Simulation summary

MoRh3Al2 in P4/mmm, tetragonal | HSE12s | cell volume per atom 13.3 Å³ per atom